At the r²SCAN + T-matrix and Boltzmann transport level, a substitutional titanium impurity at the aluminum site (Ti_Al) in zinc-blende AlSb (defect charge -1, spin moment 2 μB, phonon-electron scattering not included) (remark: this method missed its lab check on dopants that give free carriers; the defect's scattering is probably a little low; leaves out scattering by the defect's spin or reorientation) shows a critical defect concentration for a 10% drop in κL at 300 K of 6.5e+18 per cm³ and a critical defect concentration for a 50% drop in κL at 300 K of 9.5e+19 per cm³.

At the r²SCAN + T-matrix and Boltzmann transport level, Br on Si's site in diamond cubic Si (Fd-3m) (charge +2, 1 unpaired electron, no free-carrier scattering) (remark: this method missed its lab check on dopants that give free carriers; leaves out scattering by the defect's spin or reorientation; rough, as an atom is too loosely held to be harmonic) shows a critical defect concentration for a 10% drop in κL at 300 K of 1.7e+18 per cm³ and a critical defect concentration for a 50% drop in κL at 300 K of 3.7e+19 per cm³.

According to r²SCAN + T-matrix and Boltzmann transport, a substitutional gallium impurity at the tin site (Ga_Sn) in cassiterite (SnO2) (charge state +1, free-carrier scattering neglected, directionally averaged) (remark: this method missed its lab check on dopants that give free carriers; the defect's scattering is probably a little low) has a critical defect concentration for a 10% drop in κL at 300 K of 1.7e+19 per cm³ and a critical defect concentration for a 50% drop in κL at 300 K of 2.5e+20 per cm³.

According to PBEsol (partly with r²SCAN force constants) + T-matrix and Boltzmann transport, Mg on Si's site in zinc-blende GeSi (F-43m) (ordered model, neutral, 2 unpaired electrons) (remark: the same calculation in r2SCAN missed its lab check; leaves out scattering by the defect's spin or reorientation; the change in the bonds probably reaches beyond the atoms calculated; rough, as its electronic state depends on the k-points; the real, disordered material conducts heat much less well) has a critical defect concentration for a 10% drop in κL at 300 K of 1.6e+18 per cm³ and a critical defect concentration for a 50% drop in κL at 300 K of 3.5e+19 per cm³.

At the r²SCAN + T-matrix and Boltzmann transport level, nitrogen at an interstitial site (N_i) in 3C-SiC (defect charge +1, spin moment 2 μB, phonon-electron scattering not included) (remark: this method missed its lab check on dopants that give free carriers; the defect's scattering is probably a little low; leaves out scattering by the defect's spin or reorientation; may not be converged in the phonon mesh) shows a critical defect concentration for a 10% drop in κL at 300 K of 7e+18 per cm³ and a critical defect concentration for a 50% drop in κL at 300 K of 1.4e+20 per cm³.

At the PBEsol (partly with r²SCAN force constants) + T-matrix and Boltzmann transport level, a substitutional carbon impurity at the oxygen site (C_O) in m-ZrO2 (three-coordinate oxygen site, charge state -2, without electron-phonon scattering, orientationally averaged) (remark: the same calculation in r2SCAN missed its lab check on dopants that give free carriers; the defect's scattering is probably a little low; the host's anharmonic force constants fit less well than usual) shows a critical defect concentration for a 10% drop in κL at 300 K of 7.5e+19 per cm³.

At the HSE06 (partly with r²SCAN force constants) + T-matrix and Boltzmann transport level, a substitutional manganese impurity at the gallium site (Mn_Ga) in hexagonal GaN (charge state +2, 2 unpaired electrons, free-carrier scattering neglected, directionally averaged) (remark: the same calculation in r2SCAN missed its lab check on dopants that give free carriers; the defect's scattering is probably a little low; leaves out scattering by the defect's spin or reorientation; the change in the bonds probably reaches beyond the atoms calculated; from a small supercell, whose images affect the defect strongly) shows a critical defect concentration for a 10% drop in κL at 300 K of 1.3e+19 per cm³ and a critical defect concentration for a 50% drop in κL at 300 K of 3.1e+20 per cm³.

At the PBEsol (partly with r²SCAN force constants) + T-matrix and Boltzmann transport level, carbon at an interstitial site (C_i) in B4 ZnO (charge state +1, 1 unpaired electron, free-carrier scattering neglected, directionally averaged) (remark: the same calculation in r2SCAN missed its lab check on dopants that give free carriers; the defect's scattering is probably a little low; leaves out scattering by the defect's spin or reorientation; from a small supercell, whose images affect the defect strongly; rough, as an atom is too loosely held to be harmonic) shows a critical defect concentration for a 10% drop in κL at 300 K of 1.3e+19 per cm³ and a critical defect concentration for a 50% drop in κL at 300 K of 2.2e+20 per cm³.